First-principles data

Mo2RhB2 [Immm] was studied in r²SCAN, where its shear modulus equals 168 GPa, its Young's modulus equals 427 GPa, its Poisson ratio equals 0.27, its density equals 9.46 g/cm³, its hydrostatic bulk modulus equals 310 GPa and its universal anisotropy index equals 0.46.
Zr₂RuPtBi₂ [I-42d] was studied in r²SCAN, where its shear modulus equals 55.5 GPa, its Young's modulus equals 146 GPa, its Poisson ratio equals 0.32, its density equals 11.1 g/cm³, its hydrostatic bulk modulus equals 135 GPa and its universal anisotropy index equals 0.01.